Simulation summary

[r2SCAN meta-GGA] sapphire (Al2O3), Cr on the Al site (Cr(Al)), charge state 0, 3 unpaired spins: d_Cr–O (3 nearest O) = 1.94 Å, Cr–O bond-stretching force constant (3 nearest O neighbours) = 9.0 eV/Å², d(Cr–O) for the 4th–6th nearest O atoms = 1.99 Å, bond-stretching force constant k between Cr and its 4th through 6th closest O atoms = 5.9 eV/Å²